Calculated properties

hybrid DFT (HSE06) gives Dy2Ti2O5Se2 (I4/mmm) (remark: 4f levels left out) a theoretical minimum vertical gap between the valence and conduction bands of 1.19 eV.

r2SCAN shifted to the HSE06 gap gives SrTi(PO4)2 (C2/c) a photon energy at which the direct absorption coefficient reaches 1 μm⁻¹ of 4.59 eV, a theoretical onset energy in excess of the band gap Eg of 0.05 eV, a photon energy at which the direct absorption coefficient reaches 10 μm⁻¹ of 4.91 eV, a direct contribution to the absorption coefficient at 589 nm of 0.00 per μm and a photovoltaic efficiency limit of a 0.5 μm film from direct optical transitions of 0.0 %.

DFT (r2SCAN) gives Pd5Pt6In (Immm) a ratio of absorption cross-section to particle volume for a small sphere suspended in water at wavelengths of 400 to 700 nm of 14 μm²/μm³ and a ratio of absorption cross-section to particle volume for a small sphere suspended in water at wavelengths of 700 to 1350 nm of 2.7 μm²/μm³.

DFT (r2SCAN) predicts that SrZrV2O8 (C2/m) has an E(VB) − E(VB−1) of 0.06 eV.

DFT (r2SCAN) predicts that MnCo2Sn3 (Cmmm) has a g(EF) of 0.32 per eV per atom.

r2SCAN+rVV10 predicts that 1T'-WTe2 (P21/m) has a color coordinate L* of 68, an a* of 1, a colour coordinate b* of -4 and a C* (CIELAB color) of 4.

DFT (r2SCAN) gives Hf2TiAg (P4/mmm) a Drude plasma energy ħΩ_p of 3.14 eV, an RMS Fermi velocity of 3.08 ×10⁵ m/s, a resistivity–mean free path product (ρλ) of 16.8 ×10⁻¹⁶ Ω m², a minimum plasma frequency of 2.51 eV, a max. plasma freq. of 3.41 eV and an electrical resistivity times electron mean free path (ρ·λ) for transport along the best axis of 14.5 ×10⁻¹⁶ Ω m².

r2SCAN+rVV10 gives Cs2CaInSb2 (Ibam) a R(450 nm) of 35 %, a R(550 nm) of 31 %, a R(633 nm) of 33 % and a R(650 nm) of 32 %.

DFT (r2SCAN) predicts that Zr2NiGeSi (C2/m) has a Drude plasma energy ħΩ_p of 2.81 eV, an RMS Fermi velocity of 2.63 ×10⁵ m/s, a resistivity–mean free path product (ρλ) of 19.6 ×10⁻¹⁶ Ω m², a minimum plasma frequency of 2.57 eV, a max. plasma freq. of 3.09 eV and an electrical resistivity times electron mean free path (ρ·λ) for transport along the best axis of 17.4 ×10⁻¹⁶ Ω m².

r2SCAN + SOC gives C6H6BrClKNO3S (P21/c) a valence-band spin splitting of 0.00 meV, a valence-band linear Rashba/Dresselhaus spin-splitting coefficient of 0.00 eV Å, a CB spin splitting of 0.00 meV and a coefficient α of the linear-in-k spin splitting in the conduction band of 0.00 eV Å.

DFT (r2SCAN) gives NiAs-type IrSb a theoretical band gap Eg of 0.00 eV.

r2SCAN+rVV10 predicts that C18H28N2O2 (P-1) has a G-modulus of 6.1 GPa, a Young's modulus of 15.8 GPa, a Poisson ratio of 0.29, a theoretical density of 1.30 g/cm^3, a B of 11.6 GPa and an elastic anisotropy (universal index) of 2.3.